Calculated properties

Mn2FeGa (space group Fm-3m); PBEsol (remark: without LO-TO splitting); top zone-centre optical mode: 284 1/cm
Li$_2$Ba$_2$SbBi (space group P-6m2, no. 187); PET-OMat-S (machine-learned potential) (remark: without LO-TO splitting); top zone-centre optical mode: 311 1/cm
Pd$_2$La$_2$Ge (space group P4/mbm, no. 127); MACE-MPA-0 (machine-learned potential) (remark: without LO-TO splitting); top zone-centre optical mode: 156 1/cm
Ni$_6$Pt$_5$V (space group Immm, no. 71); PBEsol (remark: without LO-TO splitting); top zone-centre optical mode: 257 1/cm
CuNb$_2$C (space group P6$_3$/mmc, no. 194); PBEsol (remark: without LO-TO splitting); top zone-centre optical mode: 657 1/cm
Ni$_3$Co (space group P4/mmm, no. 123); PBEsol (remark: without LO-TO splitting); top zone-centre optical mode: 300 1/cm
Ni$_2$As (space group Fm-3m, no. 225); SOGGA (remark: without LO-TO splitting); top zone-centre optical mode: 277 1/cm
PbIn$_2$HgCl$_4$ (space group C2/m, no. 12); PET-OMat-S (machine-learned potential) (remark: without LO-TO splitting); top zone-centre optical mode: 182 1/cm
MgLaAgIn (space group F-43m); PET-MAD-S 1.6 (machine-learned potential) (remark: without LO-TO splitting); top zone-centre optical mode: 169 1/cm
Nb$_2$Hf$_2$CN$_3$ (space group P2/m, no. 10); PET-OMat-S (machine-learned potential) (remark: without LO-TO splitting); top zone-centre optical mode: 698 1/cm
Ga2AlBAs4 (space group R3m); SevenNet-0 (machine-learned potential) (remark: without LO-TO splitting); top zone-centre optical mode: 524 1/cm
FePdTe$_2$ (space group P-3m1, no. 164); PBEsol (remark: without LO-TO splitting); top zone-centre optical mode: 190 1/cm
NaAsS$_2$ (space group C2/c, no. 15); PBEsol (remark: without LO-TO splitting); top zone-centre optical mode: 353 1/cm
ordered Cd$_{0.2}$Zn$_{0.8}$Se$_{0.2}$Te$_{0.8}$ (space group R3m, no. 160); PBEsol (remark: without LO-TO splitting); top zone-centre optical mode: 219 1/cm
Pd$_6$Ca$_2$Sb$_3$ (space group P-62m, no. 189); PET-OMat-S (machine-learned potential) (remark: without LO-TO splitting); top zone-centre optical mode: 204 1/cm
ZrLa$_2$CaO$_6$ (space group R-3, no. 148); PBEsol (remark: without LO-TO splitting); top zone-centre optical mode: 663 1/cm
AlMn$_3$Nb$_2$ (space group P6$_3$/mmc, no. 194); SevenNet-0 (machine-learned potential) (remark: without LO-TO splitting); top zone-centre optical mode: 337 1/cm
CrV$_2$S$_6$ (space group C2/m, no. 12); rVV10 (remark: without LO-TO splitting); top zone-centre optical mode: 400 1/cm
ordered Ta$_{0.5}$Nb$_{0.5}$Au (space group Cmm2, no. 35); PET-OMat-S (machine-learned potential) (remark: without LO-TO splitting); top zone-centre optical mode: 204 1/cm
CoRh$_2$Se$_6$ (space group C2/m, no. 12); r2SCAN (remark: without LO-TO splitting); top zone-centre optical mode: 282 1/cm
Sc$_4$N$_2$Se$_3$ (space group C2/m, no. 12); PET-OMAD-S (machine-learned potential) (remark: without LO-TO splitting); top zone-centre optical mode: 701 1/cm
AlWN$_2$ (space group P3m1, no. 156); PBEsol (remark: without LO-TO splitting); top zone-centre optical mode: 821 1/cm
Rh$_3$MnSc$_2$ (space group P-3m1, no. 164); r2SCAN (remark: without LO-TO splitting); top zone-centre optical mode: 259 1/cm
AlGa$_2$Sr (space group Pnma, no. 62); PET-MAD-S 1.6 (machine-learned potential) (remark: without LO-TO splitting); top zone-centre optical mode: 288 1/cm